DFT results

formula  space group  functional  result
Sc4Rh7Sn6  Im-3m  DFT (r2SCAN)  electrons per atom (filled shells, Sn 5p) 2.8; band centre from the Fermi level (filled shells, Sn 5p) -3.18 eV
CaMg2As2  P-3m1  DFT (r2SCAN)  electrons per atom (filled shells, As 4s) 1.8; band centre from the valence band top (filled shells, As 4s) -10.11 eV; electrons per atom (filled shells, As 4p) 5.0; band centre from the valence band top (filled shells, As 4p) -1.95 eV
Ba2Ga2Al  C2/m  DFT (r2SCAN)  electrons per atom (filled shells, Ba 5p) 5.9; band centre from the Fermi level (filled shells, Ba 5p) -13.95 eV; electrons per atom (filled shells, Ga 4s) 1.3; band centre from the Fermi level (filled shells, Ga 4s) -6.00 eV; electrons per atom (filled shells, Ga 4p) 2.7; band centre from the Fermi level (filled shells, Ga 4p) -1.81 eV
SrAuGa3  I4mm  DFT (r2SCAN)  electrons per atom (filled shells, Au 5d) 9.6; band centre from the Fermi level (filled shells, Au 5d) -5.18 eV; electrons per atom (filled shells, Ga 4s) 1.2; band centre from the Fermi level (filled shells, Ga 4s) -6.30 eV; electrons per atom (filled shells, Ga 4p) 2.3; band centre from the Fermi level (filled shells, Ga 4p) -3.20 eV
MgNbCo2  Fm-3m  DFT (r2SCAN)  electrons per atom (filled shells, Nb 4d) 4.7; band centre from the Fermi level (filled shells, Nb 4d) -2.73 eV; electrons per atom (filled shells, Co 3d) 7.8; band centre from the Fermi level (filled shells, Co 3d) -2.43 eV
CsInNpF6  P312  r2SCAN+U  electrons per atom (filled shells, Cs 5p) 6.0; band centre from the valence band top (filled shells, Cs 5p) -6.81 eV; electrons per atom (filled shells, In 5s) 1.9; band centre from the valence band top (filled shells, In 5s) -1.22 eV; electrons per atom (filled shells, In 5p) 0.3; band centre from the valence band top (filled shells, In 5p) -4.16 eV
La2IrAg  Pnma  DFT (r2SCAN)  electrons per atom (filled shells, Ag 4d) 9.8; band centre from the Fermi level (filled shells, Ag 4d) -4.96 eV
Zr6FeSi2  P-62m  DFT (r2SCAN)  electrons per atom (filled shells, Zr 4d) 3.1; band centre from the Fermi level (filled shells, Zr 4d) -1.60 eV; electrons per atom (filled shells, Fe 3d) 6.8; band centre from the Fermi level (filled shells, Fe 3d) -2.32 eV; electrons per atom (filled shells, Si 3p) 3.1; band centre from the Fermi level (filled shells, Si 3p) -2.53 eV
Zr2Ni2InSb  Pm  DFT (r2SCAN)  electrons per atom (filled shells, Zr 4d) 3.1; band centre from the valence band top (filled shells, Zr 4d) -2.07 eV; electrons per atom (filled shells, Ni 3d) 8.8; band centre from the valence band top (filled shells, Ni 3d) -2.13 eV; electrons per atom (filled shells, In 5s) 1.2; band centre from the valence band top (filled shells, In 5s) -5.82 eV
HfZrFeNi  F-43m  DFT (r2SCAN)  electrons per atom (filled shells, Ni 3d) 8.7; band centre from the Fermi level (filled shells, Ni 3d) -2.68 eV
C7H8N2O2  Cc  r2SCAN+rVV10  electrons per atom (filled shells, N 2p) 2.9; band centre from the valence band top (filled shells, N 2p) -6.55 eV
Ga2GeCl8  C2/m  r2SCAN+rVV10  electrons per atom (filled shells, Ga 4s) 0.9; band centre from the valence band top (filled shells, Ga 4s) -8.37 eV; electrons per atom (filled shells, Ga 4p) 1.5; electrons per atom (filled shells, Ge 4s) 2.0; band centre from the valence band top (filled shells, Ge 4s) -5.51 eV; electrons per atom (filled shells, Ge 4p) 1.4
CeCo3B2  P6/mmm  DFT (r2SCAN)  electrons per atom (filled shells, Ce 5d) 2.6; band centre from the Fermi level (filled shells, Ce 5d) -3.28 eV; electrons per atom (filled shells, Ce 4f) 1.1; band centre from the Fermi level (filled shells, Ce 4f) -1.16 eV; electrons per atom (filled shells, Co 3d) 7.8; band centre from the Fermi level (filled shells, Co 3d) -2.48 eV
Ti5Ga  P-62m  DFT (r2SCAN)  electrons per atom (filled shells, Ti 3d) 2.9; band centre from the Fermi level (filled shells, Ti 3d) -1.34 eV; electrons per atom (filled shells, Ga 4s) 1.2; band centre from the Fermi level (filled shells, Ga 4s) -7.02 eV; electrons per atom (filled shells, Ga 4p) 2.7; band centre from the Fermi level (filled shells, Ga 4p) -2.73 eV
LiAgRhF5  C2/c  DFT (r2SCAN)  electrons per atom (filled shells, Ag 4d) 9.9; band centre from the valence band top (filled shells, Ag 4d) -0.96 eV; electrons per atom (filled shells, Rh 4d) 7.1; band centre from the valence band top (filled shells, Rh 4d) -2.03 eV; electrons per atom (filled shells, F 2p) 5.6; band centre from the valence band top (filled shells, F 2p) -4.55 eV
TlHgPS4  P21/m  r2SCAN+rVV10  electrons per atom (filled shells, S 3p) 4.6; band centre from the valence band top (filled shells, S 3p) -2.40 eV
C12H12O4  C2/m  r2SCAN+rVV10  electrons per atom (filled shells, C 2p) 2.6; band centre from the valence band top (filled shells, C 2p) -4.05 eV; electrons per atom (filled shells, H 1s) 0.7; band centre from the valence band top (filled shells, H 1s) -5.26 eV; electrons per atom (filled shells, O 2p) 4.4; band centre from the valence band top (filled shells, O 2p) -3.36 eV
K6InSb3  P1  r2SCAN+rVV10  electrons per atom (filled shells, K 3p) 6.0; band centre from the valence band top (filled shells, K 3p) -14.60 eV; electrons per atom (filled shells, In 5s) 1.2; band centre from the valence band top (filled shells, In 5s) -5.24 eV; electrons per atom (filled shells, In 5p) 2.0; electrons per atom (filled shells, Sb 5s) 1.7
Sc2Pt  P-62m  DFT (r2SCAN)  electrons per atom (filled shells, Sc 3d) 1.8; band centre from the Fermi level (filled shells, Sc 3d) -1.87 eV; electrons per atom (filled shells, Pt 5d) 8.9; band centre from the Fermi level (filled shells, Pt 5d) -3.76 eV
Ba3AgAu3  Imm2  DFT (r2SCAN)  electrons per atom (filled shells, Ba 5p) 6.0; band centre from the Fermi level (filled shells, Ba 5p) -14.24 eV; electrons per atom (filled shells, Ag 4d) 9.9; band centre from the Fermi level (filled shells, Ag 4d) -4.96 eV; electrons per atom (filled shells, Au 5d) 9.8; band centre from the Fermi level (filled shells, Au 5d) -4.50 eV
Cu2CdSnTe4  I-42m  r2SCAN+rVV10  electrons per atom (filled shells, Sn 5p) 2.2; electrons per atom (filled shells, Te 5s) 1.8; band centre from the valence band top (filled shells, Te 5s) -11.76 eV; electrons per atom (filled shells, Te 5p) 4.6; band centre from the valence band top (filled shells, Te 5p) -3.22 eV
LiCuPuSe3  Cmcm  DFT (r2SCAN)  electrons per atom (filled shells, Cu 3d) 9.6; band centre from the valence band top (filled shells, Cu 3d) -2.25 eV; electrons per atom (filled shells, Pu 6d) 2.5; electrons per atom (filled shells, Pu 5f) 5.1; band centre from the valence band top (filled shells, Pu 5f) -1.38 eV; electrons per atom (filled shells, Se 4p) 4.6
BaScBi2  C2/m  r2SCAN+rVV10  electrons per atom (filled shells, Bi 6p) 4.2; band centre from the Fermi level (filled shells, Bi 6p) -1.68 eV
HfPdAl  P-62m  DFT (r2SCAN)  electrons per atom (filled shells, Hf 5d) 2.9; band centre from the Fermi level (filled shells, Hf 5d) -2.67 eV; electrons per atom (filled shells, Pd 4d) 9.2; band centre from the Fermi level (filled shells, Pd 4d) -4.39 eV; electrons per atom (filled shells, Al 3p) 2.4; band centre from the Fermi level (filled shells, Al 3p) -3.12 eV